Simulation summary

## CrInO4 in P-3m1
DD-r2SCANH results
theoretical band gap: 3.90 eV

## CaSe2Te in No. 99
r²SCAN results
elastic constant C11: 112.3 GPa
elastic constant C12: 60.64 GPa
elastic constant C13: 0.33 GPa
elastic constant C33: 75.22 GPa
elastic constant C44: -6.91 GPa

## Pd10TiV in No. 12
BEEF-vdW results
density of states within about 0.4 eV of the Fermi level: 0.919 states/eV per atom
spin polarisation near the Fermi level: 22.62 %
largest spin moment on one atom: 1.189 μB

## V2Pt3 in Immm, -3% biaxial strain in the (100) plane
r²SCAN results
lattice constant a: 2.770 Å
lattice constant b: 3.711 Å
lattice constant c: 13.41 Å
density: 16.55 g/cm³
mean distance to the nearest neighbour: 2.622 Å
shortest distance from Pt to its first shell of neighbours: 2.621 Å